Simulation summary

Within RPBE//r2SCAN+rVV10, GaN(0001) (0.75 ML NH2 and 0.25 ML NH3 filling the Ga top sites) + 3.8 HCl adsorbed per nm² (1.05 nm² slab cell) (remark: a rebuilt layer, which a real surface needn't reach; the polar slab has an unscreened field) is found to have a modification-induced vacuum level shift, measured against the potential deep inside the slab of 1.35 eV.